Simulation summary

With r²SCAN+rVV10, we obtain for In4Ni2Mg (space group R-3m) a density of states within about 0.2 eV of the Fermi level of 0.448 states/eV per atom.

With r²SCAN, we obtain for Ga2WHf2(100) surface (space group P4/mbm) (d_slab = 10.3 Å) a density of states within about 0.2 eV of the Fermi level of 0.823 states/eV per atom.

Calculations on Ni3La2Si2(001) surface (space group C2/m) (d_slab = 11.9 Å) with HSE12 yield a density of states within about 0.2 eV of the Fermi level of 0.425 states/eV per atom.

Calculations on BiVO3(100) surface (space group Pnma) (d_slab = 8.4 Å) with GGA-PBEsol yield a density of states within about 0.2 eV of the Fermi level of 0.505 states/eV per atom, a spin polarisation near the Fermi level of 74.17 % and a largest spin moment on one atom of 1.495 μB.

With r²SCAN, we obtain for the (100) surface of LaPtAlSi2 (space group I4mm) (6.5 Å film) a density of states within about 0.2 eV of the Fermi level of 0.426 states/eV per atom.

With r²SCAN, we obtain for RhNb4Ta3 (space group P4/mmm) a density of states within about 0.2 eV of the Fermi level of 0.945 states/eV per atom.

With GGA-PBEsol, we obtain for RuB (ruthenium monoboride) (space group Immm) a density of states within about 0.2 eV of the Fermi level of 0.295 states/eV per atom and a mean Fermi velocity of 6.373 10⁵ m/s.

With r²SCAN, we obtain for ZnNi2Ca2(100) surface (space group Immm) (d_slab = 8.2 Å) a density of states within about 0.2 eV of the Fermi level of 0.551 states/eV per atom.

With r²SCAN, we obtain for Ti5Sb(100) surface (space group Cmmm) (d_slab = 12.0 Å) a density of states within about 0.2 eV of the Fermi level of 1.162 states/eV per atom.

Calculations on a film with its surfaces parallel to the (100) planes of PtSi (platinum silicide) (t ≈ 8 Å, outermost Si atoms replaced with Al) with GGA-PBEsol yield a density of states within about 0.2 eV of the Fermi level of 0.482 states/eV per atom.

With HSE, we obtain for HfSc2Ge2(100) surface (space group P4/mbm) (d_slab = 7.1 Å) a density of states within about 0.2 eV of the Fermi level of 0.880 states/eV per atom.

With r²SCAN, we obtain for the (010) surface of Au2Ag3 (space group Immm) (4.1 Å film) a density of states within about 0.2 eV of the Fermi level of 0.328 states/eV per atom.

With r²SCAN+SOC, we obtain for ZrMgSb(001) surface (space group I4/mmm) (d_slab = 7.4 Å) a density of states within about 0.2 eV of the Fermi level of 0.517 states/eV per atom.

Calculations on Sc4CNO2(100) surface (space group I4/mmm) (d_slab = 11.2 Å) with LDA yield a density of states within about 0.2 eV of the Fermi level of 0.166 states/eV per atom.

With vdW-DF3-opt2, we obtain for the (110) surface of V2MoPd (space group P4/mmm) (8.7 Å film) a density of states within about 0.2 eV of the Fermi level of 0.986 states/eV per atom.

Calculations on Rh2Ca2Sb(100) surface (space group C2/c) (d_slab = 14.4 Å) with GGA-PBEsol yield a density of states within about 0.2 eV of the Fermi level of 0.400 states/eV per atom.